At the r²SCAN level, a Zn atom (bonded to 4 O; to 5 O without the defect; 2.73 Å from the defect) at interstitial H (charge +1; as a hydroxyl; nearest metals Ga at 2.4 Å, In at 2.6 Å, Zn at 2.7 Å, Ga at 2.9 Å and Zn at 3.4 Å) in low-density amorphous InGaZnO4 (5.24 g/cm³) (remark: such values missed their lab check; a learned potential made the glass) shows an electric quadrupole interaction constant C_Q(⁶⁷Zn) of 14.5 MHz and an electric-field-gradient (EFG) asymmetry η of 0.89.
At the HSE06 on r2SCAN geometries level, a Zn atom (bonded to 4 O at 1.91 to 2.09 Å) (the higher in coupling of 2 such) in a-InGaZnO (In:Ga:Zn = 1:1:4) (defect-free, quenched sample 6) (remark: such values missed their lab check; a learned potential made the glass) shows an electric quadrupole interaction constant C_Q(⁶⁷Zn) of 23.5 MHz.
At the LAK on r2SCAN geometries level, a Zn atom (bonded to 3 O and 1 H; to 4 O without the defect; 1.74 Å from the defect) at an O vacancy holding one H (charge -1; as H on metal; the missing O was bonded to 1 Ga and 3 Zn; nearest metals Ga at 1.6 Å, Zn at 1.7 Å, Zn at 2.1 Å, Zn at 2.2 Å and Zn at 3.0 Å) in amorphous Ga-Zn oxide (Ga:Zn = 1:5) (remark: such values missed their lab check; a learned potential made the glass; it may ionize in a larger cell; metals trap two of the electrons, and in HSE06 such forms are almost never as stable as charge +1) shows an electric quadrupole interaction constant C_Q(⁶⁷Zn) of 32.7 MHz.
According to HSE06 on r2SCAN geometries, a Zn atom (bonded to 4 O at 1.90 to 2.21 Å) in amorphous Ga-Zn oxide (Ga:Zn = 1:2) (defect-free, quenched sample 3) (remark: such values missed their lab check; a learned potential made the glass; the sign means little, as η is near 1) has an electric quadrupole interaction constant C_Q(⁶⁷Zn) of -26.6 MHz.
At the LAK on r2SCAN geometries level, a Zn atom (bonded to 4 O; 2.50 Å from the defect) at interstitial H (charge +1; as a hydroxyl; nearest metals Zn at 2.5 Å, Zn at 2.5 Å, Zn at 2.6 Å, In at 2.7 Å and In at 3.2 Å) in a-InGaZnO (In:Ga:Zn = 2:1:3) (remark: such values missed their lab check; a learned potential made the glass; includes a lasting rearrangement of the glass) shows an electric quadrupole interaction constant C_Q(⁶⁷Zn) of 24.9 MHz.
At the LAK on r2SCAN geometries level, a Zn atom (bonded to 4 O; 2.95 Å from the defect) at interstitial H (charge -1; as H on metal; nearest metals Zn at 1.6 Å, Zn at 1.8 Å, Zn at 3.0 Å, Zn at 3.6 Å and Ga at 3.7 Å) in a-InGaZnO (In:Ga:Zn = 3:1:2) (remark: such values missed their lab check; a learned potential made the glass; usually not the lowest form at this charge; includes a lasting rearrangement of the glass) shows an electric quadrupole interaction constant C_Q(⁶⁷Zn) of -27.2 MHz.
According to LAK on r2SCAN geometries, a Zn atom (bonded to 4 O; 2.20 Å from the defect) at an O vacancy holding one H (charge +1; as H on metal; the missing O was bonded to 2 In and 2 Zn; nearest metals Zn at 2.2 Å, Zn at 2.3 Å, In at 2.3 Å, In at 2.6 Å and In at 3.0 Å) in indium zinc oxide (amorphous, 2 In per 1 Zn) (remark: such values missed their lab check; a learned potential made the glass) has an electric quadrupole interaction constant C_Q(⁶⁷Zn) of 25.6 MHz.
According to HSE06 on r2SCAN geometries, a Zn atom (bonded to 5 O; 2.88 Å from the defect) at an O vacancy (charge 0; the missing O was bonded to 3 In; nearest metals In at 1.5 Å, In at 1.9 Å, In at 2.7 Å, In at 2.8 Å and Zn at 2.9 Å) in indium zinc oxide (amorphous, 5 In per 1 Zn) (remark: such values missed their lab check; a learned potential made the glass) has an electric quadrupole interaction constant C_Q(⁶⁷Zn) of 17.9 MHz.
According to HSE06 on r2SCAN geometries, a Zn atom (bonded to 4 O at 1.91 to 2.01 Å) (the higher in coupling of 2 such) in a-InGaZnO (In:Ga:Zn = 5:1:6) (defect-free, quenched sample 7) (remark: such values missed their lab check; a learned potential made the glass) has an electric quadrupole interaction constant C_Q(⁶⁷Zn) of 21.2 MHz.
According to LAK on r2SCAN geometries, a Zn atom (bonded to 4 O and 1 H; to 4 O without the defect; 1.87 Å from the defect) at an O vacancy holding one H (charge +1; as H on metal; the missing O was bonded to 2 Ga and 1 Zn; nearest metals Ga at 1.8 Å, Zn at 1.9 Å, Ga at 2.8 Å, Ga at 3.2 Å and In at 3.5 Å) in a-InGaZnO (In:Ga:Zn = 10:1:1) (remark: such values missed their lab check; a learned potential made the glass) has an electric quadrupole interaction constant C_Q(⁶⁷Zn) of -15.7 MHz.
At the r²SCAN level, a Zn atom (bonded to 4 O at 1.97 to 2.11 Å) in indium zinc oxide (amorphous, 1 In per 2 Zn) (defect-free, quenched sample 5) (remark: such values missed their lab check; a learned potential made the glass) shows an electric quadrupole interaction constant C_Q(⁶⁷Zn) of 16.1 MHz and an electric-field-gradient (EFG) asymmetry η of 0.73.
At the r²SCAN level, a Zn atom (bonded to 5 O and 1 H; to 6 O without the defect; 1.87 Å from the defect) at an O vacancy with one H 3.9 Å away (charge -1; as H on metal; the missing O was bonded to 1 Ga and 3 Zn; the metals nearest to the vacant site are Ga at 1.6 Å, Zn at 1.6 Å, Ga at 2.0 Å, Ga at 3.2 Å and Ga at 3.3 Å) in a-InGaZnO (In:Ga:Zn = 1:3:2) (remark: such values missed their lab check; a learned potential made the glass; it may ionize in a larger cell; metals trap two of the electrons, and in HSE06 such forms are almost never as stable as charge +1) shows an electric quadrupole interaction constant C_Q(⁶⁷Zn) of 10.5 MHz and an electric-field-gradient (EFG) asymmetry η of 0.46.
According to HSE06 on r2SCAN geometries, a Zn atom (neighbours O at 1.99, 1.99 and 2.02 Å; H at 1.66 Å; nearest metal Zn at 2.66 Å; 1.66 Å from the defect) at an O vacancy holding one H (charge -1; as H on metal; the missing O was bonded to 2 Ga and 1 Zn; nearest metals Ga at 1.5 Å, Ga at 1.7 Å, Zn at 2.1 Å, Zn at 3.2 Å and Zn at 3.4 Å) in a-InGaZnO (In:Ga:Zn = 1:1:2) (remark: such values missed their lab check; a learned potential made the glass; metals trap two of the electrons, and in HSE06 such forms are almost never as stable as charge +1) has an electric quadrupole interaction constant C_Q(⁶⁷Zn) of 20.3 MHz and an electric-field-gradient (EFG) asymmetry η of 0.86.
At the r²SCAN level, a Zn atom (bonded to 3 O and 1 H; to 3 O without the defect; 1.69 Å from the defect) at an O vacancy with one H 2.2 Å away (charge -1; as H on metal; the missing O was bonded to 2 Ga and 1 Zn; the metals nearest to the vacant site are Ga at 1.2 Å, Zn at 1.9 Å, Ga at 2.4 Å, Ga at 2.7 Å and Zn at 3.1 Å) in gallium zinc oxide (amorphous, 2 Ga per 1 Zn) (remark: such values missed their lab check; a learned potential made the glass; metals trap two of the electrons) shows an electric quadrupole interaction constant C_Q(⁶⁷Zn) of -22.4 MHz and an electric-field-gradient (EFG) asymmetry η of 0.63.
According to HSE06 on r2SCAN geometries, a Zn atom (neighbours O at 1.95, 1.97 and 1.97 Å; H at 1.70 Å; nearest metal Zn at 2.66 Å; 1.7 Å from the defect) at an O vacancy with one H 2.4 Å away (charge -1; as H on metal; the missing O was bonded to 1 In and 3 Zn; the metals nearest to the vacant site are In at 1.7 Å, Zn at 1.8 Å, Zn at 2.0 Å, Zn at 2.3 Å and In at 3.3 Å) in indium zinc oxide (amorphous, 1 In per 3 Zn) (remark: such values missed their lab check; a learned potential made the glass; it may ionize in a larger cell; metals trap two of the electrons, and in HSE06 such forms are almost never as stable as charge +1; the sign means little, as η is near 1) has an electric quadrupole interaction constant C_Q(⁶⁷Zn) of -14.2 MHz and an electric-field-gradient (EFG) asymmetry η of 0.81.
According to HSE06 on r2SCAN geometries, a Zn atom (bonded to 4 O; 2.98 Å from the defect) at an O vacancy holding two H (charge 0; as two H on metals; the missing O was bonded to 3 In and 1 Zn; nearest metals In at 2.1 Å, In at 2.1 Å, Zn at 2.3 Å, In at 2.5 Å and Zn at 2.9 Å) in a-InGaZnO (In:Ga:Zn = 3:1:1) (remark: such values missed their lab check; a learned potential made the glass) has an electric quadrupole interaction constant C_Q(⁶⁷Zn) of 18.2 MHz.
At the HSE06 on r2SCAN geometries level, a Zn atom (bonded to 4 O; 2.33 Å from the defect) at an O vacancy (charge +2; the missing O was bonded to 4 Zn; nearest metals Zn at 2.2 Å, Zn at 2.2 Å, Zn at 2.3 Å, Zn at 2.6 Å and In at 2.9 Å) in amorphous In-Zn oxide (In:Zn = 1:5) (remark: such values missed their lab check; a learned potential made the glass) shows an electric quadrupole interaction constant C_Q(⁶⁷Zn) of 24.5 MHz.
According to LAK on r2SCAN geometries, a Zn atom (neighbours O at 1.85, 1.92 and 1.94 Å; nearest metal Ga at 2.90 Å; 2.46 Å from the defect) at an O vacancy (charge +2; the missing O was bonded to 3 In and 1 Zn; nearest metals In at 2.3 Å, In at 2.3 Å, Zn at 2.5 Å, In at 2.5 Å and Ga at 3.4 Å) in a-InGaZnO (In:Ga:Zn = 3:2:1) (remark: such values missed their lab check; a learned potential made the glass; includes a lasting rearrangement of the glass) has an electric quadrupole interaction constant C_Q(⁶⁷Zn) of 48.8 MHz and an electric-field-gradient (EFG) asymmetry η of 0.35.
At the LAK on r2SCAN geometries level, a Zn atom (bonded to 4 O; 3.80 Å from the defect) at an O vacancy (charge 0; the missing O was bonded to 2 Ga and 1 Zn; nearest metals Ga at 1.3 Å, Zn at 1.9 Å, Ga at 2.7 Å, Zn at 2.8 Å and In at 3.4 Å) in a-InGaZnO (In:Ga:Zn = 2:1:2) (remark: such values missed their lab check; a learned potential made the glass; includes a lasting rearrangement of the glass) shows an electric quadrupole interaction constant C_Q(⁶⁷Zn) of 29.0 MHz.
According to r²SCAN, a Zn atom (bonded to 4 O at 1.86 to 2.11 Å) in gallium zinc oxide (amorphous, 1 Ga per 1 Zn) (defect-free, quenched sample 4) (remark: such values missed their lab check; a learned potential made the glass) has an electric quadrupole interaction constant C_Q(⁶⁷Zn) of -32.5 MHz and an electric-field-gradient (EFG) asymmetry η of 0.57.
At the HSE06 on r2SCAN geometries level, a Zn atom (bonded to 4 O at 1.95 to 1.99 Å) in amorphous In-Zn oxide (In:Zn = 1:1) (defect-free, quenched sample 5) (remark: such values missed their lab check; a learned potential made the glass) shows an electric quadrupole interaction constant C_Q(⁶⁷Zn) of 12.7 MHz.
At the HSE06 on r2SCAN geometries level, a Zn atom (bonded to 4 O at 1.95 to 2.02 Å) in gallium zinc oxide (amorphous, 5 Ga per 1 Zn) (defect-free, quenched sample 8) (remark: such values missed their lab check; a learned potential made the glass) shows an electric quadrupole interaction constant C_Q(⁶⁷Zn) of -9.4 MHz.
At the HSE06 on r2SCAN geometries level, a Zn atom (bonded to 3 O; to 4 O without the defect; 3.70 Å from the defect) at an O vacancy (charge 0; the missing O was bonded to 2 Ga and 1 Zn; nearest metals Ga at 1.5 Å, Ga at 1.6 Å, Zn at 2.4 Å, Ga at 3.3 Å and Zn at 3.5 Å) in a-InGaZnO (In:Ga:Zn = 1:3:6) (remark: such values missed their lab check; a learned potential made the glass) shows an electric quadrupole interaction constant C_Q(⁶⁷Zn) of 54.5 MHz.
According to HSE06 on r2SCAN geometries, a Zn atom (bonded to 4 O; 2.79 Å from the defect) at an O vacancy holding one H (charge -1; as H on metal; the missing O was bonded to 1 In and 2 Ga; nearest metals In at 1.8 Å, Ga at 1.8 Å, Ga at 2.4 Å, Zn at 2.8 Å and In at 2.9 Å) in a-InGaZnO (In:Ga:Zn = 2:3:1) (remark: such values missed their lab check; a learned potential made the glass; metals trap two of the electrons, and in HSE06 such forms are almost never as stable as charge +1) has an electric quadrupole interaction constant C_Q(⁶⁷Zn) of 21.3 MHz.
At the r²SCAN level, a Zn atom (neighbours O at 1.92, 1.94 and 1.98 Å; H at 1.79 Å; nearest metal Ga at 2.89 Å; 1.79 Å from the defect) at an O vacancy holding one H (charge -1; as H on metal; the missing O was bonded to 1 In, 1 Ga and 1 Zn; nearest metals Ga at 1.5 Å, In at 1.8 Å, Zn at 2.3 Å, In at 3.4 Å and Ga at 3.6 Å) in a-InGaZnO (In:Ga:Zn = 1:4:1) (remark: such values missed their lab check; a learned potential made the glass; metals trap two of the electrons, and in HSE06 such forms are almost never as stable as charge +1) shows an electric quadrupole interaction constant C_Q(⁶⁷Zn) of 33.3 MHz and an electric-field-gradient (EFG) asymmetry η of 0.27.